According to LAK on r2SCAN geometries, the 24 Zn atoms in a-InGaZnO4 (cooling rate 3 K/ps) (defect-free, melt-quenched sample 5) (remark: such values missed their lab check; a learned potential made the glass) has an all-site mean magnitude of C_Q (eQV_zz/h) for ⁶⁷Zn of 22.2 MHz, a mean absolute ⁶⁷Zn C_Q of the 15 ZnO4 sites of 23.4 MHz and a mean absolute ⁶⁷Zn C_Q of the 9 ZnO5 sites of 20.4 MHz.